DFT results

compound & space group & system & theory & result \\
\hline
Al$_{2}$PAs & Pm & - & GFN1-xTB (tight binding) & softest optical mode frequency at q = 0 (negative if unstable) 51.77 cm-1 \\
LaSO & Cmce & uniaxial ε_[100] = +1.5%, ε$_{⊥}$ = 0 & PBEsol & softest optical mode frequency at q = 0 (negative if unstable) 40.98 cm-1 \\
RuCoB2 & I-4m2 & - & PET-OMat-S (machine-learned potential) & softest optical mode frequency at q = 0 (negative if unstable) 93.28 cm-1 \\
Al$_{6}$TeO$_{12}$ & R$\bar{3}$ & - & PET-OMat-S+D3(BJ) (machine-learned potential) & softest optical mode frequency at q = 0 (negative if unstable) 228.3 cm-1 \\
Pb$_{2}$NbSnS$_{6}$ (lead niobium tin sulfide) & P4/mmm & - & MACE-MPA-0 (machine-learned potential) & softest optical mode frequency at q = 0 (negative if unstable) -159.9 cm-1 \\
Sr$_{3}$HfTi$_{2}$O$_{9}$ (strontium hafnium titanium oxide) & P4/mmm & - & SevenNet-0 (machine-learned potential) & softest optical mode frequency at q = 0 (negative if unstable) -195.6 cm-1 \\
TiSiC$_{2}$ & P3m1 & +2% biaxial (0001) strain at constant perpendicular cell length & PBE & softest optical mode frequency at q = 0 (negative if unstable) 201.3 cm-1 \\
BaSrTi$_{2}$O$_{6}$ (barium strontium titanium oxide) & Fm$\bar{3}$m & uniaxial [111] strain of +3% & CHGNet 0.3.0 (machine-learned potential) & softest optical mode frequency at q = 0 (negative if unstable) -216.8 cm-1 \\
Ag2Ge2O3 & R-3m & at 1.5 GPa & PBEsol & softest optical mode frequency at q = 0 (negative if unstable) -121.3 cm-1 \\
A7 Sb & - & +2% biaxial (0001) strain at constant perpendicular cell length & PBE & softest optical mode frequency at q = 0 (negative if unstable) 99.35 cm-1 \\
SnCdZn4O6 & R3 & - & CHGNet 0.3.0 (machine-learned potential) & softest optical mode frequency at q = 0 (negative if unstable) 64.37 cm-1 \\
intermetallic ZrHfMn & Imma & - & SevenNet-0 (machine-learned potential) & softest optical mode frequency at q = 0 (negative if unstable) -40.72 cm-1 \\
CuBe$_{2}$As$_{2}$ (copper beryllium arsenide) & P$\bar{3}$m1 & - & MACE-MPA-0 (machine-learned potential) & softest optical mode frequency at q = 0 (negative if unstable) 83.76 cm-1 \\
Rb$_{2}$Y$_{2}$S$_{3}$O & Pm & - & MACE-MPA-0 (machine-learned potential) & softest optical mode frequency at q = 0 (negative if unstable) 45.41 cm-1 \\
AlIn$_{3}$NSb$_{3}$ & R3m & - & PET-OMat-S+D3(BJ) (machine-learned potential) & softest optical mode frequency at q = 0 (negative if unstable) 42.25 cm-1 \\
SiGe & R$\bar{3}$m & (11$\bar{2}$0) plane strained biaxially by -1.5% & PBEsol & softest optical mode frequency at q = 0 (negative if unstable) 69.00 cm-1 \\
AgGaSeTe & P4/mmm & - & PBE & softest optical mode frequency at q = 0 (negative if unstable) -67.36 cm-1 \\
PbZrS$_{2}$F$_{2}$ & P4mm & - & SevenNet-0 (machine-learned potential) & softest optical mode frequency at q = 0 (negative if unstable) 31.81 cm-1 \\
intermetallic Ni$_{2}$AgCuPd$_{2}$ & Amm2 & - & MACE-MPA-0 (machine-learned potential) & softest optical mode frequency at q = 0 (negative if unstable) -53.62 cm-1 \\
Ge$_{3}$Si$_{3}$P$_{8}$ & P$\bar{6}$ & - & PET-OMat-S (machine-learned potential) & softest optical mode frequency at q = 0 (negative if unstable) -133.7 cm-1 \\
CuZnF$_{4}$ (copper zinc fluoride) & Cmmm & - & SevenNet-0 (machine-learned potential) & softest optical mode frequency at q = 0 (negative if unstable) -52.92 cm-1 \\
PtTe (platinum telluride) & P4$_{2}$/mmc & - & PBEsol & softest optical mode frequency at q = 0 (negative if unstable) 78.15 cm-1 \\
marcasite-type RuP$_{2}$ & Pnnm & - & PBEsol & softest optical mode frequency at q = 0 (negative if unstable) 190.3 cm-1 \\
Ca$_{3}$CTe & Pm$\bar{3}$m & - & LDA & softest optical mode frequency at q = 0 (negative if unstable) 86.79 cm-1 \\
ZrSi$_{5}$N$_{8}$ & I$\bar{4}$ & - & PET-MAD-S 1.6 (machine-learned potential) & softest optical mode frequency at q = 0 (negative if unstable) 91.12 cm-1 \\
HgZnSeTe & Pmm2 & - & PBE+D3(BJ) & softest optical mode frequency at q = 0 (negative if unstable) -55.53 cm-1 \\
intermetallic YPdCd & F$\bar{4}$3m & - & PET-MAD-S 1.6 (machine-learned potential) & softest optical mode frequency at q = 0 (negative if unstable) 111.9 cm-1 \\
LiScAs$_{2}$O$_{7}$ & C2 & - & PBE & softest optical mode frequency at q = 0 (negative if unstable) -36.73 cm-1; direction-averaged optical dielectric constant 3.492; long-wavelength index of refraction (isotropic average) 1.869 \\
intermetallic WMo$_{2}$ & P$\bar{3}$m1 & +1% biaxial (0001) strain at constant perpendicular cell length & r2SCAN & softest optical mode frequency at q = 0 (negative if unstable) 176.5 cm-1 \\
TiNbN$_{2}$ (titanium niobium nitride) & P$\bar{6}$m2 & - & PET-OMAD-S (machine-learned potential) & softest optical mode frequency at q = 0 (negative if unstable) 197.3 cm-1 \\
α-Ge$_{3}$N$_{4}$ & - & at a pressure of 16 GPa & PBEsol & softest optical mode frequency at q = 0 (negative if unstable) 101.7 cm-1 \\
cubic ScN & - & (001) plane strained biaxially by -0.75% & PBE & softest optical mode frequency at q = 0 (negative if unstable) 272.1 cm-1 \\